1. Si(100)-(2×1), with one H on each dimer atom, after adding 2.5 HCl per nm², one impact of a neutral 25 eV Ar atom, incident along the normal, on a line that passes 0.89 Å from H 0.8 Å below the top and 0.40 Å from Si 2.1 Å below the top, slab at 0 K: r2SCAN molecular dynamics (remark: one trajectory, not a mean) final kinetic energy of the remaining atoms after 438 fs 8.71 eV, end-of-run PE gain (after 438 fs) 9.81 eV, time-integrated power lost through damping to the surrounding solid at the end of the 438 fs trajectory 5.64 eV